Formula & Space group & System & Functional & Result \\
\hline
Ag$_{2}$HgSiSe$_{2}$Te$_{2}$ & Pm, monoclinic & -3.6% uniaxial strain parallel to [001] & r2SCAN & energy relative to the unstrained cell 4.550 meV/atom; uniaxial stress, positive in tension -1.359 GPa \\
VPd$_{2}$ & Immm, orthorhombic & under biaxial strain of +2% in the (010) plane, other dimensions fixed & PET-MAD-S 1.6 (machine-learned potential) & energy relative to the unstrained cell 12.07 meV/atom; mean in-plane stress, positive in tension 6.582 GPa \\
Ba6SiGeO2 & I-42m & -3% uniaxial strain along [110] & PBEsol & energy relative to the unstrained cell 5.275 meV/atom; uniaxial stress, positive in tension -1.885 GPa \\
SiC2N4 & Pn-3m & +1.2% biaxial strain in the (111) plane & SevenNet-0 (machine-learned potential) & energy relative to the unstrained cell -2.901 meV/atom; mean in-plane stress, positive in tension -3.047 GPa \\